Calculations on Co incorporated on the Cu sublattice (next to 2 Al, 6 Cu, 2 Nb and 2 Ta) in Al3 Cu3 Nb1 Ta1 (P4mm) (1 in 12) with SG4 yield a DOS within ~0.4 eV of EF of 0.589 states/eV per atom.
With r2SCAN, we obtain for Au3 Cu5 (Cmmm) a DOS within ~0.4 eV of EF of 0.268 states/eV per atom.
Calculations on a neutral Si monovacancy (site 8 of 8) in C1 Ge1 Si2 (Cm) (48-atom cell) with r2SCAN yield a mean outward relaxation of the nearest neighbours around the defect of 0.112 Å and a maximum atomic displacement in the host lattice of 1.977 Å.
Calculations on the (001) surface of Ag8Sn (I4/mmm) (4.1 Å film) with HSE06 (remark: doubtful) yield a DOS within ~0.2 eV of EF of 0.306 states/eV per atom.
Calculations on Ca2LaYGa4Ge4 (C2/m) with HSE06 yield a V/N of 23 Å3/atom.
Calculations on Sn incorporated on the As sublattice (8-fold site) in Ag4 As3 Sb1 Sr2 (C222) (1 in 9) with r2SCAN yield a substitutional energy of 0.1 eV.
With PBEsol, we obtain for Cs4 O4 Ru1 (C2/m) a bulk elastic modulus of 26 GPa.
With HSE06, we obtain for a neutral P vacancy in Na3MgHP2O8 (P-1) (45-atom cell) a theoretical E_gap (HOMO-LUMO) of 3.419 eV, a net magnetic moment of the simulation cell (spin only) of 1 Bohr magnetons and a max. atomic spin moment ms of 0.846 Bohr magnetons.
Calculations on Al1 As2 In2 Sb1(100) surface (I-4m2) (6.5 Å film) with HISS+SOC yield a theoretical smallest direct gap of 1.209 eV.
Calculations on a neutral Sn vacancy (next to 6 Ca and 3 Sr) in SrCaSn (P31m) (27-atom cell) with HSE12s (remark: doubtful: a hybrid seldom loses a moment, so this one has probably kept a false state from its start) yield a net magnetic moment of the simulation cell (spin only) of 0.000 Bohr magnetons and a max. atomic spin moment ms of 0.000 Bohr magnetons.
With MACE-MPA-0 (machine-learned potential), we obtain for a neutral Fe monovacancy in Fe1 Ge1 K2 Te4 (I-42m) (32-atom cell, from the pure elements) a formation energy E_f of 0.2 eV.
Calculations on Fe4 Mn1 (R-3m) with optPBE-vdW yield a net spin moment of 1.8 μB per atom.